rhombohedral lanthanum aluminum oxide, Au_{La} center by DFT (r2SCAN) → r_min(Au–O), charge state q = +1 2.05 angstrom, off-center displacement of Au (charge state +1) 0.82 angstrom, r_min(Au–O), charge state q = 0 2.08 angstrom, off-center displacement of Au (charge state 0) 0.70 angstrom, r_min(Au–O), charge state q = -2 2.55 angstrom, off-center displacement of Au (charge state -2) 0.02 angstrom